| Compound | Space group | System | Theory | ΔEf [eV atom⁻¹] |
|---|---|---|---|---|
| Ca4ZrN4 | P-1 | - | r2SCAN | -1.32 |
| Mo0.733V0.267B | Cmcm | random alloy | r2SCAN | -0.63 |
| Sc6CN2 | C2/m | - | r2SCAN | -1.15 |
| BrGdH₂ | R3̄m | - | r2SCAN+rVV10 | -1.24 |